DFT results

| Crystal | Symmetry | System | Theory | Average DOS within approximately ±0.4 eV of the Fermi level [states/eV per atom] |
|---|---|---|---|---|
| PtPd3In4 | R-3m | neutral H interstitial defect (H_i), 32-site supercell | HSEsol | 0.270 |